First-principles data

[HSE06 ΔSCF on r2SCAN+rVV10 geometries] (001)-oriented anatase TiO2 after surface hydroxylation (4.7 × 10¹⁴ terminal OH groups/cm²), I atom (in I3Ti; bonded to Ti; accepting an H bond from O; one of 3 alike) of the adsorbed product of the step O-H* + TiI4 → O-TiI3* + HI, 0.78 nm⁻² coverage (remark: its lab check passed, but had no case like this; the real surface's full reconstruction is left out; the product may have lower forms): core-level I 3d5/2 binding energy (from the vacuum level of the adsorbate-free surface, calibrated to one measured line) = 624.44 eV
[PBEsol ΔSCF on r2SCAN+rVV10 geometries] bare CoSi2(111), ending in a Si-Co-Si trilayer, I atom (bonded to Ti, and to Si of the surface) of intact adsorbed TiI4, coverage 0.91 per nm² (remark: its lab check passed, but had no case like this; partly dissociated, with a bond stretched by over 18%; at best metastable, as a reacted form is lower): core-level I 3d5/2 binding energy (from the Fermi level, calibrated to one measured line) = 619.46 eV
[r2SCAN ΔSCF on r2SCAN+rVV10 geometries] bare GaAs(110), I atom (bonded to Ga of the surface) of reacted SiH2I2 (split into H2ISi (on As) and I (on Ga)), coverage 0.74 per nm² (remark: its lab check passed, but had no case like this; other products may be lower): core-level I 3d5/2 binding energy (from the vacuum level of the adsorbate-free surface, calibrated to one measured line) = 623.91 eV
[r2SCAN ΔSCF on r2SCAN+rVV10 geometries] non-crystalline Si2N2O with 1.7 NH2, 3.4 OH and 3.4 NH terminations per nm², I atom (bonded to Hf) of intact adsorbed HfI4, 0.85 nm⁻² coverage (remark: its lab check passed, but had no case like this; one small patch, and a learned potential made the glass; the surface is metastable, as it has a lower form; a bond of the surface opens): core-level I 3d5/2 binding energy (from the vacuum level of the adsorbate-free surface, calibrated to one measured line) = 623.07 eV
[r2SCAN ΔSCF on r2SCAN+rVV10 geometries] OH-terminated amorphous SiO2 (4.1 OH nm⁻²), I atom (in I2Ti; bonded to Ti; one of 2 alike) of the adsorbed product of the step O-H* + O-TiI3* → (O)2TiI2* + HI (earlier: TiI4 binds at O-H and loses I as HI), 0.69 nm⁻² coverage (remark: its lab check passed, but had no case like this; one small patch, and a learned potential made the glass; the surface is metastable, as it has a lower form; the product may have lower forms): core-level I 3d5/2 binding energy (from the vacuum level of the adsorbate-free surface, calibrated to one measured line) = 625.60 eV